Simulation summary

A Zn atom (with a share of the trapped electrons; neighbours O at 1.98, 2.04 and 2.23 Å; nearest metal Zn at 2.34 Å; 4.12 Å from the defect) at interstitial H (charge -1; as a hydroxyl; nearest metals Zn at 2.2 Å, Zn at 2.4 Å, Zn at 2.4 Å, Zn at 2.4 Å and Zn at 2.7 Å) in a-GaZnO (Ga:Zn = 1:2) was studied in r2SCAN (remark: a learned potential made the glass; metals trap two of the electrons, and in HSE06 such forms are almost never as stable as charge +1; includes a lasting rearrangement of the glass), where its excess s-electron population in the atomic sphere over that of the same atom in the absence of the defect equals 0.10.
A Ga atom (bonded to 4 O; 3.54 Å from the defect) at an O vacancy holding one H (charge -1; as H on metal; the missing O was bonded to 1 In and 2 Ga; nearest metals Ga at 1.7 Å, In at 1.8 Å, Ga at 2.1 Å, Ga at 3.0 Å and Ga at 3.5 Å) in amorphous In-Ga-Zn oxide (In:Ga:Zn = 2:3:1) was studied in HSE06 on r²SCAN geometries (remark: such values missed their lab check; a learned potential made the glass; the structure isn't a minimum in HSE06; metals trap two of the electrons, and in HSE06 such forms are almost never as stable as charge +1; includes a lasting rearrangement of the glass), where its C_Q (e²qQ/h) of ⁷¹Ga equals -14.5 MHz.
Within ωB97M-V/SMD//B3LYP-D4, the aqueous oxidation of the Si-Si bond of SiF3-SiH3 (a silicon cluster model) by H2O2 with F⁻ (explicit solvation +3 H2O, 1 M etchant, components pre-bound, alternative to the lowest path located, stepwise oxidation) (remark: this method missed its lab check) is found to have a ΔG‡ at 25 °C (maximum rise in G from the reactants or any prior minimum) of 37.8 kJ/mol.
Within CCSD(T)//ωB97X-D3(BJ), the gas-phase abstraction pathway from Ga(CH3)3 + O to Ga(CH2)(CH3)2 + OH (remark: the same calculation in ωB97M-V missed its lab check on activation energies; the saddle lies below the separated products; its basis overbinds saddles with such heavy atoms, so the barrier is probably too low) is found to have an enthalpy barrier at 298 K with respect to the free reactants on the triplet potential energy surface of -49.5 kJ/mol.
Within r²SCAN molecular dynamics, the recoil ejection of SiCl from the surface of Si(110), with one H on each top Si atom, then modified (added HCl: 0.8 per nm²) (kick along the outward normal to the group SiCl as a whole, which has 3 Si-Si bonds to the surface and whose Si lies 2.59 Å below the highest atom, 1.25 nm² cell at 0 K, one trajectory after a recoil of 10.49 eV) is found to have a SiCl displacement along the outward normal at t = 9.31 fs of 0.52 Å, a SiCl displacement along the outward normal at t = 19.17 fs of 1.02 Å, a SiCl displacement along the outward normal at t = 31.51 fs of 1.58 Å, a SiCl displacement along the outward normal at t = 43.43 fs of 2.02 Å, a SiCl displacement along the outward normal at t = 61 fs of 2.54 Å and a SiCl displacement along the outward normal at t = 83 fs of 3.02 Å.
Vanadium at the silicon position in disilicon dinitride oxide (Si2N2O) (Cmc2_1, orthorhombic) (charge -1, spin 1, about C1 symmetry, nucleus: V with 1 O at 1.81 Å and 3 N at 1.92 to 1.95 Å, part of the defect and with the most spin) was studied in DD-PBE0 on HSE06 geometries, where its ∫(ρ↑ − ρ↓) dV over the atom's Voronoi cell equals 1.837 electrons.
Within HSE06 on r²SCAN geometries, InGaZnO4 (space group R3m) doped with 1.4×10²¹ cm⁻³ Te on 11.1% of the Ga sites (crystal with separate Ga and Zn layers, neutral dopants in a periodic supercell, undoped r2SCAN lattice parameters, Cs site symmetry, without SOC) (remark: not checked against measurements; another form is close in energy, and other methods may prefer it) is found to have a calculated average energy above Ev of the dopant-induced gap band in the minority-spin channel of 0.97 eV, a calculated minimum energy E_min of the impurity-derived minority-spin gap states (vs. VBM) of 0.70 eV, a calculated E_top − E_VBM of the minority-spin in-gap impurity band of 1.04 eV, a percentage occupancy of the spin-down (minority) impurity band in the gap of 100 %, a projection of the spin-down (minority) in-gap impurity band onto the Te atom of 25 % and a contribution of the atoms neighboring Te to the minority-spin in-gap impurity band of 55 %.
Within rev-vdW-DF2, the band of the symmetric Si-N stretch of N bonded to Hf and two Si (one mode per cell) at the reacting site after the step N-HfCl(NH2)2* + NH3 → N-Hf(NH2)3* + HCl (earlier: HfCl4 binds at N-H and loses Cl as HCl, then NH3 replaces the grafted group's Cl with NH2, releasing HCl (twice)) on (0001) surface of β-Si3N4 bearing 6.0 NH2 and 6.0 NH per square nanometer (1.5 nm² surface cell) (remark: the product may have lower forms) is found to have an average bond length for the stretching mode of 1.704 Å.
the gas-phase protolysis of SiH2(CH3)(N(CH3)2) by H2 to SiH3N(CH3)2 + CH4 was studied in ωB97M-V//ωB97X-D3(BJ) (remark: this method missed its lab check on activation energies), where its enthalpy of the singlet transition state relative to the separated reactants at 298 K equals 272.6 kJ/mol.
Within r²SCAN on HSE06 geometries, beryllium at the indium position in c-indium oxide (charge +1, spin 1, on the In site with 6 O at a mean 2.19 Å, about C1 symmetry, nucleus: In with 6 O at 2.11 to 2.25 Å, 2.25 Å from the atom with the most spin) (remark: a lower, rearranged state exists; the isotropic part lacks core polarization) is found to have an isotropic part of the ¹¹⁵In hyperfine interaction of -31.5 MHz and an anisotropic ¹¹⁵In hyperfine interaction constant b (A∥ = a + 2b) of -1.18 MHz.
The etch step (*Cl)(*SH)2ZnCl → the surface without it + ZnCl2(g) (ZnCl2 leaving; once the site has reacted with 2 HCl) on clean zincblende ZnS(110) (1.22 nm² supercell) was studied in RPBE//r²SCAN+rVV10 (remark: not checked against measurements; no saddle was found), where its ΔE‡ equals 0.19 eV.
Within r²SCAN+rVV10//rev-vdW-DF2, the loss of one H atom from adsorbed CH3CH2OH to the Mo(110) surface, leaving CH3CH2O* and H*, at a C6H6 precoverage of 1.7 per nm² (supercell area of 1.75 nm²) (remark: the same calculation in rev-vdW-DF2 missed its lab check on clean surfaces' barriers) is found to have an ETS − EIS, with the adsorbed reactant as initial state of 0.12 eV and a transition-state energy relative to the separately adsorbed products of 1.92 eV.
Within HSE06, C on O's site in HfZrO4 (Pc) (on the O site with 2 Hf + 2 Zr neighbours at a mean 2.19 Å, net spin 0 μB at charge +2 and 1 μB at charge +1, in a metastable form at charge +2) (remark: one charge is never the lowest (negative U)) is found to have a (2+/1+) CTL above the VBM of 2.75 eV and a (2+/1+) CTL below the CBM of 2.87 eV.
A surface Mg atom (bonded to 5 O, and to F of the adsorbate; 2.2 Å below the adsorbate-free surface's top heavy atom; one of 2 alike) beside reacted hexafluorobutadiene (split into C4F5 (on Mg and O) and F (on Mg)) on clean MgO(100) (coverage = 0.71/nm2) was studied in PBEsol ΔSCF on r²SCAN+rVV10 geometries (remark: its lab check passed, but had no case like this; other products may be lower), where its ΔBE(Mg 2p3/2) vs. the substrate peak equals 0.37 eV.
Within RPBE on r²SCAN+rVV10 geometries, a shorted capacitor of polar (Pca21) Hf0.5Zr0.5O2 (111) between Ru(0001) electrodes (6 cation planes thick, ordered alloy, hcp Ru strained to fit the film, abrupt single-domain model, polarization counted from cubic fluorite, polarized from bottom to top, with one added O atom just under cation plane 3 from the bottom (by its place in the cubic fluorite), one per 45 Å², neutral cell) (remark: not checked against measurements; the defect may be spread over several sites; includes a change in the film far from the defect; includes a slide or shear of the stack; includes the electrode's rearranging) is found to have an added-O formation energy with O2 at 0 K as reference, no corrections of -1.31 eV.
Within harmonic transition-state theory on r²SCAN+rVV10//rev-vdW-DF2, the reaction Si2Cl6* → SiCl2SiCl3* + Cl* on Si-terminated PtSi(011) (axes b < a < c) precovered with 3.8 CH2CHCH2 per nm² (supercell area of 1.58 nm²) (remark: the same calculation in rev-vdW-DF2 missed its lab check on clean surfaces' barriers; the barrier may be too high, as the path starts above the reactants' lowest state; the barrier may be too low, as DFT didn't follow the whole path; may be too fast, as any rise to the separated fragments isn't counted) is found to have a log10(kf/s⁻¹) at 200 °C of -2.4, a log10(kf/s⁻¹) at 300 °C of 0.3, a log10(kf/s⁻¹) at 400 °C of 2.3 and a log10 γ (reaction probability per gas-phase collision with the surface, no blocking by the layer, 300 °C) of -11.3.
A calcium–silicon defect pair (Ca_Hf–Si_Hf) in monoclinic hafnium oxide (ground-state configuration in each charge state) was studied in HSE06 (remark: not checked against measurements), where its formation energy relative to the unstrained crystal at -1.5% hydrostatic volume strain, charge -2, Fermi energy at the valence band edge equals 183 meV, its formation energy relative to the unstrained crystal at +1.5% hydrostatic volume strain, charge -2, Fermi energy at the valence band edge equals -157 meV, its change in defect formation energy at -2% biaxial strain in the (001) plane for charge state -2, with the Fermi level at the VBM equals 236 meV, its change in defect formation energy at +2% biaxial strain in the (001) plane for charge state -2, with the Fermi level at the VBM equals -315 meV, its ΔE^f (q = -2, EF = Ev, σ ∥ [100], ε = -1%) equals 180 meV and its ΔE^f (q = -2, EF = Ev, σ ∥ [100], ε = +1%) equals -187 meV.
Within rev-vdW-DF2, an ordered monolayer of the amine C18H39N (R-NH2 → RNH2*, R = octadecyl) on clean gold (111) surface (remark: not checked against measurements; without the herringbone reconstruction; a small difference, which magnifies errors; at one density or more, not every molecule is bonded to the surface) is found to have a differential reaction energy per molecule from 3.92 to 4.58 molecules/nm² (negative = favorable) of -1.2 eV and a differential reaction energy per molecule from 4.58 to 5.49 molecules/nm² (negative = favorable) of -2.9 eV.
Within rev-vdW-DF2, an ordered monolayer of the sulfonic acid C4H10O3S (R-SO3H → RSO3* + H*, R = butyl, H* on a surface anion) on clean GaN(10-10) surface (2-molecule cell, 4.06 molecules/nm²) (remark: this kind of calculation missed its lab check; such changes were mostly too negative) is found to have a change in work function after coating, taken as the vacuum-level step with band bending neglected of -0.59 eV.
the reaction H2O* → OH* + H* on Ru(0001) precovered with 0.6 p-cymene per nm² (1.59 nm² cell, cymene: p-cymene) was studied in harmonic transition-state theory on rev-vdW-DF2 (remark: this method missed its lab check on clean surfaces' barriers; any barrier to entering the layer is left out), where its log10 γ (reaction probability per gas-phase collision with the surface, no blocking by the layer, 300 °C) equals -2.2.
a short-circuited SrNbO3(001)/wurtzite GaN(0001)/SrNbO3(001) capacitor with NbO2-terminated electrodes (8 cation planes thick, cubic perovskite SrNbO3 strained to fit the film, single domain, planes counted from the interface that the polarization points away from) was studied in r²SCAN+rVV10 (remark: not checked against measurements; an interface reacted), where its polar cation–anion offset (out of plane, cation plane no. 1) equals 0.66 Å, its polar cation–anion offset (out of plane, cation plane no. 2) equals 0.63 Å, its polar cation–anion offset (out of plane, cation plane no. 3) equals 0.64 Å, its polar cation–anion offset (out of plane, cation plane no. 4) equals 0.64 Å, its polar cation–anion offset (out of plane, cation plane no. 5) equals 0.64 Å and its polar cation–anion offset (out of plane, cation plane no. 6) equals 0.64 Å.
Within LDA, h-BN-like GaN with 8.33% In substitution on the cation sublattice, layers constrained to be planar (lattice-matched in plane to wurtzite (0001), biaxially strained by -2%, one SQS supercell (Ga44In4N48)) (remark: not checked against measurements) is found to have a total energy relative to the wurtzite-structure film of 665.8 meV per formula unit.
oxygen vacancy in amorphous In–Al–Zn–O (In:Al:Zn = 3:1:2) (average of 3 sites, O surrounded by 2 In + 1 Zn) was studied in HSE06 (remark: a learned potential made the glass; not checked against measurements; the RPA puts such levels lower in energy; some of its traps are shallow in r2SCAN, and may ionise in a larger cell), where its (2+/0) CTL below the CBM equals -0.21 eV, its E_CBM − ε(+2/0), with any energy-lowering hop made in each charge state equals -0.33 eV and its (+2/0) level depth below EC, both charge states fixed at one site equals -0.04 eV.
the reaction TaCl* → Ta* + Cl* on Si-terminated TaSi2(10-12) precovered with 5.2 Cl per nm² (1.53 nm² cell) was studied in harmonic transition-state theory on RPBE//rev-vdW-DF2 (remark: the surface itself rearranges; the barrier may be too high, as the path starts above the reactants' lowest state; the saddle has no imaginary mode on a rigid slab; the layer rearranges into a higher form than its reference, and a lower one may exist; the barrier may be too low, as DFT didn't follow the whole path), where its common logarithm of the rate constant of the back reaction in s⁻¹ per site, at 300 °C and unit coverages equals -6.4.